Si6CGe5 in P3m1, V substituting for Si (site 6 of 6), 1 in 18 by PBE (remark: doubtful: it includes the strain energy of another functional's geometry) -> substitutional energy 2.5 eV
HfZr2NbN4 in P-6m2, C substituting for N (next to 3 Nb and 3 Zr), 1 in 16 by PBEsol -> substitutional energy 1.6 eV